Formula	Space group	Theory	E_BP − E_VBM [eV]
tetragonal rubidium tetrafluoroaluminate	P4/mmm, No. 123	an estimate of the branch point (r²SCAN)	3.75